First-principles data

clean (-111) face of ZrO2 in the monoclinic phase, Cl atom (bonded to 3 F, and to O of the surface) of intact adsorbed ClF3, adsorption density 0.75 nm⁻²
functional: HSE06 ΔSCF on r2SCAN+rVV10 geometries
remark: not checked against measurements; at best metastable, as a reacted form is lower; less sure, as electrons probably drifted into a level that the hole pulls down
ΔE_B(Cl 2p3/2) relative to Cl bound to 3 F in ClF3(g): -4.03 eV

silanol-terminated SiO2 (α-cristobalite, (101) face) with 4.9 single ≡Si–OH sites per nm², Cl atom (in ClOV; bonded to V) of the adsorbed product of the step O-VOCl2* + H → O-VOCl* + HCl (earlier: VOCl3 binds at O-H and loses Cl as HCl), adsorption density 0.61 nm⁻²
functional: r2SCAN ΔSCF on r2SCAN+rVV10 geometries
remark: not checked against measurements; the product may have lower forms
Cl 2p3/2 binding energy shift relative to Cl bonded to V in gas-phase VOCl3: -1.78 eV
initial-state term of ΔE_B(Cl 2p3/2) relative to Cl attached to V in VOCl3 gas: -1.40 eV
final-state component ΔE_final of the Cl 2p3/2 shift from Cl bonded to V in VOCl3 gas: -0.38 eV